Computed values

crystal  symmetry  system  method  result
Ta2CrTe6  C2/m  -  rVV10  a 17.29 angstrom; lattice parameter b 3.748 angstrom; cell length c 8.246 angstrom; crystal density 7.743 g/cc; average nearest-neighbour interatomic distance 2.767 angstrom; ∠(a, c) of the conventional cell 108.8 deg
Cr2PdTe6  P-31m  -  OFR2  calculated energy band gap 0.00 eV
tetragonal cesium tin bromide  -  +3% (001) biaxial strain, out-of-plane dimension fixed  HSE06  calculated energy band gap 1.36 eV
Ga3Se2S  P3m1  at a pressure of 4 GPa  HSE06+D3  (V − V0)/V0 -10.97 %
SrPtF6  Fm-3m  +4.5% equibiaxial strain in (001)  HSE06  crystal density 3.722 g/cc; average nearest-neighbour interatomic distance 1.998 angstrom; shortest center-to-vertex distance in the Sr coordination polyhedron 2.372 angstrom; longest center-to-vertex distance in the Sr coordination polyhedron 2.580 angstrom; out-of-plane strain normal to (001) -0.743 %
CuHgTlTe3  Cm  -  MACE-MPA-0 (machine-learned potential)  volume 33.8 Å³ per atom
Y2MnNi4As3  P-4m2  -  PBEsol  total magnetic moment per atom 0.35 μB per atom
SrCa2As2  P-3m1  -  r2SCAN  volume 30.6 Å³ per atom
TaVSn2Se8  P-1  -  SCAN+rVV10  total magnetic moment per atom 0.15 μB per atom
W3Co2Al3  P-62m  +2.4% equibiaxial strain in (11-20)  r²SCAN+SOC  DOS near EF (about ±0.2 eV) 0.623 states/eV per atom; strain energy Es 15.65 meV atom⁻¹; mean in-plane stress (negative in compression) 7.398 GPa
Ta11W  Cmmm  +4.5% equibiaxial strain in (001)  EAM (force field)  strain energy Es 53.19 meV atom⁻¹; mean in-plane stress (negative in compression) 10.56 GPa
Zr2Ti2Fe2As3  Ima2  -  PBEsol  DOS near EF (about ±0.4 eV) 0.662 states/eV per atom; total-energy difference E − E(ordered Amm2) 50.19 meV atom⁻¹
Cd5ZnS4Te2  P3m1  -  PBEsol  a 4.212 angstrom; cell length c 20.88 angstrom; crystal density 5.231 g/cc; average nearest-neighbour interatomic distance 2.542 angstrom
Fe5Co2Pt  R3m  -  r2SCAN  DOS near EF (about ±0.2 eV) 0.559 states/eV per atom; spin polarisation near the Fermi level -51.05 %; largest on-site spin moment 3.084 μ_B
Mg3Nb2O8  C2/m  -1% uniaxial strain parallel to [100]  PBEsol  50th-percentile optical transition energy 8.095 eV; strain energy Es 0.573 meV atom⁻¹; stress along the uniaxial loading direction (positive for tension) -1.429 GPa
SrIrNi  Imma  -0.8% uniaxial strain along [100]  PBEsol  volume 17.3 Å³ per atom